First-principles data

Compound; Symmetry; Functional; Remark; ω_max(Γ) [1/cm]
Mg-Au-Sn compound Mg₂AuSn; P4/mmm, no. 123; PBEsol; without LO-TO splitting; 240